Computed values

We ran PBE+D3(BJ) on trigonal ordered Cd₀.₅Zn₀.₅Te (space group P3m1, trigonal) ((0001) biaxial strain, ε = -0.8%) and found that its hole mass (harmonic mean over directions) is 0.222 m_e.
We ran vdW-DF-cx on rhombohedral LaYAl₂O₆ (space group R32, rhombohedral) (remark: doubtful) and found that its hole mass (harmonic mean over directions) is 1.019 m_e.
When orthorhombic ordered Mg₀.₇₅Zn₀.₂₅O (space group Cmmm, orthorhombic) is calculated with PBE (remark: doubtful), the hole mass (harmonic mean over directions) is 1.512 m_e.
When rhombohedral ordered ZnSn₀.₅Ge₀.₅O₃ (space group R3, rhombohedral) (under biaxial strain of +1.6% in the (0001) plane, other dimensions fixed) is calculated with PBEsol (remark: doubtful), the hole mass (harmonic mean over directions) is 3.237 m_e.
We ran PBEsol on MgCdZn2O4 (space group P3m1) (-2% uniaxial strain along [1-100]) and found that its hole mass (harmonic mean over directions) is 0.469 m_e, its energy relative to the unstrained cell is 1.643 meV/atom and its uniaxial stress, positive in tension is -1.896 GPa.
We ran LDA+U on orthorhombic CaPbZrTiO₆ (space group Aem2, orthorhombic) (remark: doubtful) and found that its hole mass (harmonic mean over directions) is 2.849 m_e.
We ran PBEsol on rhombohedral ordered Mg₀.₄Zn₀.₆S₀.₈Se₀.₂ (space group R3m, rhombohedral) and found that its hole mass (harmonic mean over directions) is 0.417 m_e, its shear modulus (Hill average) is 24.60 GPa, its Young's modulus (Hill average) is 65.64 GPa, its elastic constant C11 is 102.6 GPa and its elastic constant C12 is 52.20 GPa.
We ran LDA on tetragonal ordered Zr₀.₅Ti₀.₅O₂ (space group P4̄m2, tetragonal) (remark: doubtful) and found that its hole mass (harmonic mean over directions) is 1.090 m_e.
When tetragonal CdSnO₂ (space group P4mm, tetragonal) is calculated with TASK, the hole mass (harmonic mean over directions) is 0.755 m_e.
We ran PBE on HfWO5 (space group Pmn21) (remark: doubtful) and found that its hole mass (harmonic mean over directions) is 3.098 m_e.
When monoclinic NbVO₅ (space group Cm, monoclinic) is calculated with LAK, the hole mass (harmonic mean over directions) is 2.066 m_e.
When InAl3P4 (space group P3m1) (+3% biaxial strain in the (11-20) plane) is calculated with rSCAN, the hole mass (harmonic mean over directions) is 0.363 m_e.